Computed values

DD-PBE0 on HSE06 geometries predicts that a S–Ta defect pair (S_O–Ta_Hf) in baddeleyite-type HfO2 (charge -1, spin 1, on the O site with 3 Hf at a mean 2.08 Å, about C1 symmetry, nucleus: O with 3 Hf at 2.12 to 2.24 Å and 1 Ta at 2.24 Å, 2.24 Å from the atom with the most spin) has an isotropic ¹⁷O hyperfine constant A_iso of 1.19 MHz, a ¹⁷O dipolar hyperfine coupling T (A∥ = a_iso + 2T) of -1.94 MHz, an eQV_zz/h at the ¹⁷O nucleus of -1.65 MHz and a local spin population from Voronoi analysis of 0.069 electrons.